| Crystal | Symmetry | System | Theory | Remark | Energy per atom relative to the bulk crystal at 0 K [eV per atom] | Excess energy per unit nominal surface area at 0 K [J m⁻²] |
|---|---|---|---|---|---|---|
| cubic IrAl | Pm-3m | self-supporting film (orientation (110), thickness 2.33 nm), 11-atomic-layer-thick film | PBEsol on rescaled r2SCAN geometries | not checked against measurements | 0.145 | 2.02 |
| cubic aluminium | Fm-3m | free-standing [110] nanowire (d = 1 nm), periodic cell containing 14 atoms | r2SCAN meta-GGA | not checked against measurements | 0.446 | 1.13 |
| cubic titanium(III) nitride | Fm-3m | free-standing [110] nanowire (d = 0.57 nm), Ti4N4 per period, 8 atoms in total | PBEsol on rescaled r2SCAN geometries | not checked against measurements | 1.188 | 2.89 |
| Co | P63/mmc | free-standing 0.2 nm thick (0001) film, 1 atomic layer | r2SCAN on rescaled PBEsol geometries | not checked against measurements | 1.623 | 2.45 |
| cubic nickel disilicide | Fm-3m | free-standing [100] nanowire (d = 0.61 nm), Ni4Si8 per period, 12 atoms in total | RPBE on rescaled r2SCAN geometries | not checked against measurements; partly reconstructed from the ideal cut; run without spin, though it may be magnetic | 0.687 | 1.24 |
| hexagonal osmium | P63/mmc | free-standing [2-1-10] nanowire (d = 0.44 nm), periodic cell containing 3 atoms | r2SCAN meta-GGA | not checked against measurements; magnetic here, unlike the bulk, perhaps spuriously | 3.145 | 3.97 |
| orthorhombic titanium disilicide | Fddd | self-supporting film (orientation (010), thickness 1.24 nm), cell axes a, b, c in order of increasing length, atomic layers: 18, termination: Si on both faces, unrelaxed outermost Si–Ti interlayer spacing: 0.72 Å | PBEsol on rescaled r2SCAN geometries | not checked against measurements | 0.304 | 2.17 |
| cubic metallic silver | Fm-3m | free-standing [100] nanowire (d = 1.31 nm), periodic cell containing 32 atoms | r2SCAN meta-GGA | not checked against measurements | 0.365 | 1.11 |